r2SCAN gives Co2CuSi2 [P4/mbm] a cell length a of 6.551 Å and a unit-cell parameter c of 2.568 Å.
r2SCAN gives a Sn_Sb center in orthorhombic InAlPSb [Pmc2₁] (1 in 8) a cell length a of 4.121 Å, a unit-cell edge length b of 7.439 Å, a unit-cell parameter c of 7.068 Å and a volumetric strain based on volume per atom of -0.156 %.
r2SCAN predicts that IrNi2AgO6 [R3] (remark: doubtful) has a cell length a of 5.136 Å and a unit-cell parameter c of 13.94 Å.
r2SCAN predicts that trigonal Y₂CN₂O₂ [P3̄m1] has a cell length a of 3.708 Å and a unit-cell parameter c of 8.180 Å.
PBEsol gives a Sb_Sn center (site 2 of 4) in hexagonal ZrMn₆AlSn₅ [P6̄m2] (6.67% Sb) a cell length a of 5.265 Å, a unit-cell parameter c of 8.732 Å, a mean distance between the dopant and its 6 nearest neighbours of 2.613 Å and a volumetric strain based on volume per atom of -0.033 %.
PBEsol predicts that a (001) thin film of Sc₂NiAl₄Si₂ (about 9 Å thick (on the ordered crystal's own axes)) has a cell length a of 3.971 Å, an average nearest-neighbor distance ⟨dNN⟩ of 2.560 Å and a thickness excluding van der Waals radii of 6.676 Å.
r2SCAN gives a P_B center in AlB2-type yttrium diboride (1 in 16) a cell length a of 3.307 Å, a unit-cell parameter c of 3.914 Å, a mean distance between the dopant and its 3 nearest neighbours of 2.043 Å and a volumetric strain based on volume per atom of 1.767 %.
r2SCAN gives Mg2Ir5GaB2 [P4/mbm] a cell length a of 9.404 Å and a unit-cell parameter c of 2.923 Å.
r2SCAN gives cubic TaCoGe [P4̄3m] a cell length a of 5.770 Å, a density of 10.81 g/cm^3, an average nearest-neighbor distance ⟨dNN⟩ of 2.472 Å and an average distance between Co and its 8 nearest neighbours of 2.499 Å.
r2SCAN gives Sr substituting for Ca in RbCaH3 [Pm-3m] (1 in 8) a cell length a of 4.552 Å, a mean distance between the dopant and its 6 nearest neighbours of 2.358 Å and a volumetric strain based on volume per atom of 2.470 %.
PBEsol predicts that YScGa [P4/nmm] has a cell length a of 4.247 Å and a unit-cell parameter c of 7.726 Å.
HSE06 gives a Cl_Br center in rhombohedral CsO₃Br [R3m] (1 in 9) a cell length a of 6.565 Å, a unit-cell parameter c of 8.564 Å, a mean distance between the dopant and its 3 nearest neighbours of 1.482 Å and a volumetric strain based on volume per atom of -0.048 %.